DFT results

[mBEEF] WAg2Ni2 [C2/m, #12]: electronic density of states near the Fermi level (within about 0.2 eV) = 0.355 states/eV per atom
[r2SCAN+rVV10] Sn2Se3 [R-3m]: electronic density of states near the Fermi level (within about 0.2 eV) = 0.342 states/eV per atom
[AM05] InBi [P-6m2, #187]: electronic density of states near the Fermi level (within about 0.2 eV) = 0.543 states/eV per atom, average electron speed at the Fermi level = 9.785 10⁵ m/s
[PBEsol+SOC] Sc2Pd3ZnSi4 [P-4m2]: electronic density of states near the Fermi level (within about 0.2 eV) = 0.310 states/eV per atom
[TASK] UCo4Sn [F-43m], +1.5% uniaxial strain along [111]: electronic density of states near the Fermi level (within about 0.2 eV) = 1.062 states/eV per atom
[DFT (PBEsol)] Nb2Ta4Mo3 [P-3m1, #164]: electronic density of states near the Fermi level (within about 0.2 eV) = 0.872 states/eV per atom
[DFT (r2SCAN)] Ti3Pd2PtIn3 [P-62m, #189], ε = +3.6% along [0001], all other strain components zero: electronic density of states near the Fermi level (within about 0.2 eV) = 0.447 states/eV per atom, spin polarization near the Fermi level = 22.69 %, largest on-site spin moment = 0.569 μ_B, applied uniaxial stress (σ > 0 for tension) = 5.034 GPa
[DFT-LDA] MnFe2Ni [P4/mmm, #123], (001)-plane biaxial strain: +1.6% (remark: doubtful): electronic density of states near the Fermi level (within about 0.2 eV) = 1.255 states/eV per atom, average electron speed at the Fermi level = 2.777 10⁵ m/s, spin polarization near the Fermi level = 2.87 %, largest on-site spin moment = 1.583 μ_B
[r2SCAN+SOC] HfTiNbGe [P4mm, #99]: electronic density of states near the Fermi level (within about 0.2 eV) = 0.713 states/eV per atom, average electron speed at the Fermi level = 3.415 10⁵ m/s
[DFT (PBEsol)] CoIrNi2Cu2 [C2/m], on the lattice of CoIrPt2Cu2: electronic density of states near the Fermi level (within about 0.2 eV) = 1.270 states/eV per atom, spin polarization near the Fermi level = -53.94 %, largest on-site spin moment = 1.877 μ_B
[DFT (PBEsol)] MnNbO3 [R-3c, #167], AFM, alternating (0001) planes: electronic density of states near the Fermi level (within about 0.2 eV) = 0.661 states/eV per atom, largest on-site spin moment = 4.231 μ_B, energy relative to the FM-initialized state = 76.90 meV per Mn atom
[LAK] CaPdAgPb2 [I-4m2, #119]: electronic density of states near the Fermi level (within about 0.2 eV) = 0.532 states/eV per atom